Simulation summary

When Al2Cu [C2/m] (-0.5% equibiaxial strain in (001)) is calculated with EAM (force field), the total energy per atom referenced to zero strain is 0.739 meV/atom and the mean in-plane stress (negative in compression) is -1.758 GPa. When NbTi3O8 [P2/m] (+1% (010) biaxial strain, out-of-plane dimension fixed) is calculated with SevenNet-l3i5 (machine-learned potential), the total energy per atom referenced to zero strain is 2.843 meV/atom and the mean in-plane stress (negative in compression) is 4.018 GPa.